Computed values

ωB97X-D3(BJ) run on intermediate of the gas-phase reaction Hf(CH3)2Cp2 + HOSiH2OSiH2OH → Hf(OSiH2OSiH2OH)(CH3)2Cp + CpH, singlet, whose only reacting bonds are the old H-O and the new H-C; path: direct proton transfer from the second OH; second reactant: a molecular model of a pair of neighbouring silanols; surface modeled: silica finished: Hf-O distance (bond that the reaction forms) = 2.54 Å, Hf-O Mayer bond order (bond that the reaction forms) = 0.21, H-C distance (bond that the reaction forms) = 1.11 Å, H-C Mayer bond order (bond that the reaction forms) = 0.90, H-O distance (bond that the reaction forms) = 2.93 Å, H-O Mayer bond order (bond that the reaction forms) = 0.00
harmonic transition-state theory on rev-vdW-DF2 run on the reaction AlI3* → AlI2* + I* on Al/Rh-terminated RhAl(110) precovered with 3.0 CH2CHCH2 per nm², 1.01 nm² cell (remark: this method missed its lab check on clean surfaces' barriers; no saddle, and the path may rise further; may be too fast, as any rise to the separated fragments isn't counted) finished: log10 of the forward rate constant in s⁻¹ (200 °C) = 3.6, log10 of the forward rate constant in s⁻¹ (300 °C) = 5.1, log10 of the forward rate constant in s⁻¹ (400 °C) = 6.2, log10 of the reaction probability per collision from the gas (300 °C, if the layer doesn't block it) = 0.0